Compound & Space group & Case & Theory & Remark & Result \\
\hline
the reaction TiO(CH3CH(CH3)O)* → Ti(CH3CH(CH3)O)* + O* on N/Ti-terminated TiN(100) & - & - & RPBE//rev-vdW-DF2 & this method puts whole depositions too far uphill & reaction energy (each species adsorbed separately) 2.15 eV \\
amorphous ternary oxide containing indium and gallium in a mole ratio of 1 to 5 & - & H atom (of a hydroxyl; nearest O at 0.964 and 2.39 Å; its O has Ga at 1.97 Å (which has 5 O), Ga at 2.10 Å (5 O), Ga at 2.23 Å (5 O)) at interstitial H (charge -1; as a hydroxyl; nearest metals Ga at 2.6 Å, Ga at 2.6 Å, Ga at 2.7 Å, Ga at 2.8 Å and Ga at 3.0 Å) & HSE06 on r2SCAN geometries & such values missed their lab check, which had only other elements; a learned potential made the glass; metals trap two of the electrons, and in HSE06 such forms are almost never as stable as charge +1; includes a lasting rearrangement of the glass & quadrupole coupling C_Q of ²H 0.303 MHz; field-gradient asymmetry η 0.03 \\
alpha-quartz silica & - & phosphorus-sulfur pair (P$_{\mathrm{Si}}$–S$_{\mathrm{O}}$), charge 0, spin 1/2, about C1 symmetry, nucleus: O with 2 Si at 1.61 Å, 4.81 Å from the atom with the most spin & r2SCAN on HSE06 geometries & this charge is never the stable one & quadrupole coupling eQVzz/h of ¹⁷O -5.41 MHz; net spin on the atom (in its Voronoi cell) 0.017 electrons \\
gaseous Al2(C11H23NO3)2(Me)2 in the saturated vapor over solid Al2(C11H23NO3)2(Me)2 (C11H23NO3 has SMILES COCCN(CC(C)(C)[O-])CC(C)(C)[O-]) & - & molecular crystal, space group P-1, 1 formula unit per primitive cell & r2SCAN-D4//rev-vdW-DF2 & the same calculation in rev-vdW-DF2 missed its lab check on differences between like compounds; melting and decomposition are ignored; this method overstates metal-organics' vapor pressures, on average over tenfold & mole fraction (at the temperature where the vapor pressure is 1 Torr) 1 \\
carbon & Fd$\bar{3}$m & boron-vacancy pair (B$_{\mathrm{C}}$–V$_{\mathrm{C}}$), μ$_{tot}$(q = -2) = 1 μB, μ$_{tot}$(q = -3) = 0 μB & DFT-HSE06 & the pair isn't bound at some charges; an unsure charge correction; such energies were too low in their lab check & vertical photoionization energy (electron release from charge -3) 0.37 eV; vertical emission energy if radiative (hole capture at charge -3) 4.93 eV \\
amorphous ternary oxide containing gallium and zinc in a mole ratio of 1 to 5 & - & Zn atom (with a share of the trapped electrons; neighbours O at 1.95, 1.99 and 2.04 Å; nearest metal Zn at 2.41 Å; 1.83 Å from the defect) at an O vacancy holding one H (charge -1; as H on metal; the missing O was bonded to 4 Zn; nearest metals Zn at 1.6 Å, Zn at 1.8 Å, Zn at 1.8 Å, Zn at 2.5 Å and Zn at 3.4 Å) & HSE06 on r2SCAN geometries & such values missed their lab check; a learned potential made the glass; metals trap two of the electrons, and in HSE06 such forms are almost never as stable as charge +1 & quadrupole coupling C_Q of ⁶⁷Zn 13.3 MHz; field-gradient asymmetry η 0.16 \\
clean Si(111)-(2×2) adatom–rest-atom surface & - & etch step SF6(g) → 2 F (each on 1 Si) + SF4 (near the surface, with no covalent bond to it), with the surface's Si-Si parted (SF6 breaking its S-F bond), surface area of 1.54 nm² per cell & RPBE//r2SCAN+rVV10 & not checked against measurements & adsorption energy before reaction (negative if bound) 0.13 eV; reaction energy (from the separated reactants to the product) -4.10 eV \\
the reaction Al(C2H5)3* → Al(C2H5)2* + C2H5* on Al/Ni-terminated NiAl(110) precovered with 1.2 acac per nm² & - & 1.64 nm² cell, acac: acetylacetonate & harmonic transition-state theory on RPBE//rev-vdW-DF2 & may be too fast, as any rise to the separated fragments isn't counted; the reactant is unbound in this method, so this means little & log10 of the forward rate constant in s⁻¹ (200 °C) 9.9; log10 of the forward rate constant in s⁻¹ (300 °C) 10.4; log10 of the forward rate constant in s⁻¹ (400 °C) 10.7 \\
the reaction Ir(acac)(CO)2* → Ir(CH3C(O)CC(CH3)O)(CO)2* + H* on Ir(211) precovered with 7.7 O per nm² & - & 1.82 nm² cell, acac: acetylacetonate & harmonic transition-state theory on r2SCAN+rVV10//rev-vdW-DF2 & the same calculation in rev-vdW-DF2 missed its lab check on clean surfaces' barriers; an adsorbed state may be short-lived; it may split as it lands; may be too fast, as any rise to the separated fragments isn't counted & log10 of the forward rate constant in s⁻¹ (200 °C) 0.7; log10 of the forward rate constant in s⁻¹ (300 °C) 3.0; log10 of the forward rate constant in s⁻¹ (400 °C) 4.6 \\
m-hafnium oxide & - & carbon-tin pair (C$_{\mathrm{O}}$–Sn$_{\mathrm{Hf}}$), 3-coordinate O site, mean O–Hf bond length 2.08 Å, spin-only moments 1 μB (charge +1) and 2 μB (charge 0) & DD-r2SCAN & one charge is never the lowest (negative U); the spin is unsure; from an extrapolated curve; such values missed their lab check & relaxation energy (charge 0, from the geometry of charge +1) 4.58 eV \\
CO adsorbed on GaN(0001), with H on three in four of the top Ga atoms & - & coverage 0.95 per nm², intact & r2SCAN+rVV10 & not checked against measurements; the slab has an unscreened polarization field & adsorption energy (negative if bound) -0.83 eV \\
Cu_5/m-WO$_{3}$(001) (clean surface) & - & without surface reaction & rev-vdW-DF2 & the same calculation in r2SCAN+rVV10 missed its lab check; the flat form isn't level & energy of the heaped or upright form less the flat-lying form -0.38 eV \\
corundum (alumina) & - & carbon-gallium pair (C$_{\mathrm{O}}$–Ga$_{\mathrm{Al}}$), defect charge 0, C1 point symmetry & RPBE at r2SCAN's lattice & - & bond length C-Ga (at the defect) 1.891 Å \\
Mg$_{3}$CdTe$_{4}$ & P$\bar{4}$3m & zinc-for-cadmium substitution (Zn$_{\mathrm{Cd}}$), chemically ordered alloy, growth conditions giving the lowest formation energy, Δμ(Zn) = -0.04 eV, Δμ(Cd) = 0 eV with respect to elemental Zn and Cd & r2SCAN+rVV10 with HSE06 band edges & not checked against measurements & formation energy with Fermi level at valence band top (charge +2) 0.70 eV; formation energy with Fermi level at valence band top (charge 0) 0.12 eV; formation energy with Fermi level in mid gap 0.12 eV \\
magnesium oxide & - & lithium-scandium pair (Li$_{\mathrm{Mg}}$–Sc$_{\mathrm{Mg}}$), ground-state configuration in each charge state & DFT-r2SCAN & not checked against measurements & relaxation volume (charge 0) 3.0 Å³; slope of the formation energy with tensile biaxial strain in the (001) plane (charge 0, minimum over orientations) -47 meV/%; slope of the formation energy with tensile biaxial strain in the (001) plane (charge 0, maximum over orientations) -39 meV/%; slope of the formation energy with tensile strain under uniaxial stress along [110] (charge 0, minimum over orientations) -22 meV/%; slope of the formation energy with tensile strain under uniaxial stress along [110] (charge 0, maximum over orientations) -17 meV/% \\
the reaction MoCp2Cl2* + Zn* → MoCp2Cl* + ZnCl* on Mo(110) & - & - & harmonic transition-state theory on optB88-vdW//rev-vdW-DF2 & the same calculation in rev-vdW-DF2 missed its lab check on barriers; the barrier may be far too high, as the path may not begin at the reactant's lowest pose; DFT didn't follow the whole path & log10 of the forward rate constant in s⁻¹ (200 °C, per site at unit coverages) -4.7; log10 of the forward rate constant in s⁻¹ (300 °C, per site at unit coverages) -1.6; log10 of the forward rate constant in s⁻¹ (400 °C, per site at unit coverages) 0.6 \\
Al(C$_{2}$H$_{5}$)$_{2}$I on η2-CuAl(001), Al/Cu termination, axes chosen so that b < c < a & - & - & RPBE//rev-vdW-DF2 & the same calculation in rev-vdW-DF2 missed its lab check & adsorption energy (negative if bound) -0.69 eV; formation energy (against Al(s), CH4(g), HI(g) and H2(g)) 1.54 eV \\
nickel at the Σ13 (431)[$\bar{1}$11] symmetric tilt boundary of face-centered cubic Cu & - & one solute per 0.98 nm² of boundary area & RPBE & the same calculation in r2SCAN missed its lab check & segregation energy from a substitutional site in bulk Cu (negative if bound) (most stable site) 0.02 eV \\
rutile titanium dioxide & - & rhenium-for-titanium substitution (Re$_{\mathrm{Ti}}$), total magnetization (μB): 1 for q = +2, 2 for q = +1, metastable minimum for q = +1 & HSE06 + one-dimensional multiphonon theory & depends on the cell's size; from an extrapolated curve; other routes probably dominate; depends on where the coupling is taken; such values missed their lab check badly, and real capture can be far faster & direct multiphonon capture cross-section at 300 K (electron capture at charge +2) 1.5e-18 cm²; direct multiphonon capture cross-section at 150 K (electron capture at charge +2) 2e-18 cm²; direct multiphonon capture cross-section at 450 K (electron capture at charge +2) 1.3e-18 cm²; direct multiphonon capture coefficient at 300 K (electron capture at charge +2) 1.8e-11 cm³/s; activation energy of the capture cross-section near 300 K (electron capture at charge +2) -0.01 eV \\
β-Si$_{3}$N$_{4}$(0001) (Cl: 6.0 nm⁻², NH: 6.0 nm⁻²) & - & etch step (*N)2(*NH)SiCl + HF(g) + H2O(g) → (*N)2SiClF + *NH2 + H2O(g) (HF breaking the Si-N back bond (to *NH), with H2O as the proton's relay), simulation cell of 1.50 nm² & transition-state theory on HSE06-D3(BJ)//r2SCAN+rVV10 & r2SCAN+rVV10 missed its lab check on barriers; a lower path may exist; the path runs on past a lower adduct & log10 of the rate constant of crossing the barrier in s⁻¹ (from the adsorbed state, 25 °C) -30.0; log10 of the rate constant of crossing the barrier in s⁻¹ (from the adsorbed state, 250 °C) -13.3; log10 of the rate constant of crossing the barrier in s⁻¹ (from the adsorbed state, 600 °C) -4.6 \\
a Ga vacancy near the interface of SiO2 on the polar faces of GaN & - & 5.9 Å into the GaN from interface 1, the Ga face, (0001), of GaN against SiO2, at a site bonded to 4 N & DFT-HSE06 & one site in one model; a broken-symmetry spin state; this method missed its lab check & effective correlation energy U (charge 0) 0.57 eV \\
zinc-blende GaP & F-43m & N on P's site next to interstitial H, charge 0, spin 1/2, about C3v symmetry, nucleus: P with 4 Ga at 2.36 Å, 4.32 Å from the atom with the most spin, mean of 3 alike & DFT-HSE06 & the isotropic part lacks core polarization & isotropic ³¹P hyperfine coupling a -3.39 MHz; axial ³¹P hyperfine coupling b (A∥ = a + 2b) 0.39 MHz \\
bare θ-TaN(0001), ending in Ta & - & surface Ta atom (bonded to 3 N, and to O of the adsorbate; level with the adsorbate-free surface's top heavy atom) beside reacted EtOH (split into C2H5O (on Ta) and H (on Ta)), coverage 1.12 per nm² & RPBE ΔSCF on r2SCAN+rVV10 geometries & its lab check passed, but had no case like this; the surface is metastable, as it has a lower form; other products may be lower & core-level Ta 4f7/2 binding-energy shift (relative to the substrate's own line) -0.51 eV \\
4H-SiC & P63mc & Sc on Si's site next to interstitial C, on the quasi-cubic site of Si, net spin 1 μB at charge 0 and 0 μB at charge -1, in a metastable form at charge -1 & HISS + one-dimensional multiphonon theory with HSE06 coupling & such values missed their lab check badly, and real capture can be far faster & direct multiphonon capture cross-section at 300 K (electron capture at charge 0) 1.6e-16 cm² \\
cyclo[CH(SiCl$_{3}$)CHCHCHCH] adsorbed on the mixed Si/Ti termination of C54-TiSi$_{2}$(131), axes labelled a < b < c & - & - & rev-vdW-DF2 & this method missed its lab check; some starts fell apart, so it may be short-lived & adsorption energy (negative if bound) -1.90 eV; formation energy (against HCl(g), SiH4(g), CH4(g) and H2(g)) 1.54 eV \\
zinc-blende GaAs & F-43m & B on Ga's site next to a vacancy of Ga, charge -1, spin 1, about Cs symmetry, nucleus: As with 3 Ga at 2.44 to 2.46 Å, 3.78 Å from the atom with the most spin, mean of 2 alike & DD-PBE0 on HSE06 geometries & rough, as it's sensitive to the k-mesh & quadrupole coupling eQVzz/h of ⁷⁵As 39.0 MHz \\
aqueous [Ru(C2H4NO2)3] & - & octahedral, doublet, ligand bound by 3 amine N and 3 carboxyl O; ligand, in any protonation state: glycinate & ωB97M-V/SMD//B3LYP-D4 with no outer waters & - & intrinsic atomic orbital charge on Ru 1.22 e; mean intrinsic atomic orbital charge per glycinate ligand -0.41 e; intrinsic atomic orbital charge on the most positive H 0.351 e; spin population on Ru 0.92 \\
hydroxylated monoclinic ZrO$_{2}$($\bar{1}$11) surface (4.5 bridging OH/nm²) & - & surface Zr atom (bonded to 6 O, and to N of the adsorbate; 1.2 Å below the adsorbate-free surface's top heavy atom) beside the adsorbed product of the step O-Zr(C5H5)(NMe2)2* → O-Zr(C5H5)(NMeCH2)* + HNMe2 (earlier: ZrCp(NMe2)3 binds at O-H and loses NMe2 as HNMe2), adsorption density 0.75 nm⁻² & r2SCAN+rVV10 & the product may have lower forms & shortest bond length Zr-O 2.10 Å; longest bond length Zr-O 2.30 Å; bond length Zr-N (to the adsorbate) 2.29 Å \\
polar o-Hf$_{0.5}$Zr$_{0.5}$O$_{2}$ with 3.12% of the cations replaced by Sr and 1.56% of the O sites left vacant as compensation & - & epitaxially strained to the (001) plane of the polar phase at +3% biaxial strain, in its own lowest-energy orientation, single Zr$_{16}$Hf$_{15}$SrO$_{63}$ SQS & DFT (LDA) & not checked against measurements & shortest edge of the pseudocubic cell 4.904 Å; middle edge of the pseudocubic cell 5.153 Å; longest edge of the pseudocubic cell 5.364 Å \\
non-crystalline HfAl$_{2}$O$_{5}$ & - & one triplet O2 molecule, at one cell's bottleneck, in a ring of 3 Al, 1 Hf and 4 O atoms, centred 1.84 Å from the nearest atom of the undisturbed glass, closest contact O to O 2.11 Å, at the transition state & r2SCAN+rVV10 & a learned potential made the glass; bonds of the glass change; the search can miss sites where the gas takes an electron or reacts; for the intact gas, which may also react with the glass; the gas is partly an ion, which semilocal DFT favours; some of the gas's spin passes to the glass; another electronic state may be lower; a lower path may be missing & Bader charge of the molecule -0.66 e; share of the free molecule's spin that stays on it 0.63; bond length in the molecule 1.340 Å; largest displacement of an atom of the glass 0.80 Å; strain energy of the glass 1.61 eV \\
amorphous HfO$_{2}$/amorphous SiO$_{2}$ heterostructure & - & O atom (bonded to 2 Si at 1.59 to 1.64 Å with an angle of 124°; 2.7 Å from the defect's centre; 2.2 Å into the amorphous SiO2 from the interface) at an O vacancy with added 2 F (charge 0; 0.5 Å into the amorphous HfO2 from the interface) in a stack & PBEsol ΔSCF on HSE06 geometries & atoms' shifts narrowly missed their lab check; one small model of the interface; includes a wider rearrangement of the stack; includes this model's interface dipole & core-level O 1s binding-energy shift (relative to the mean line inside the amorphous HfO2 without the defect) 2.03 eV; initial-state part of the O 1s shift (relative to the mean line inside the amorphous HfO2 without the defect) 0.51 eV; final-state (screening) part of the O 1s shift (relative to the mean line inside the amorphous HfO2 without the defect) 1.52 eV \\
reaction Ni(CH3CH(CH3)NCHCHNC(CH3)CH3)(iPr-dad)* → Ni(iPr-dad)* + CH3CH(CH3)NCHCHNC(CH3)CH3* on Ni/Si-terminated NiSi(010) (axes b < a < c) & - & iPr-dad: 1,4-diisopropyl-1,4-diazabutadiene & r2SCAN+rVV10//rev-vdW-DF2 & the same calculation in rev-vdW-DF2 missed its lab check & activation barrier from the adsorbed reactant 0.37 eV \\